When tetragonal Ba2Ca2Sb2O in I4/mmm is calculated with r2SCAN+rVV10 (remark: without LO-TO splitting), the top zone-centre optical mode is 295 1/cm.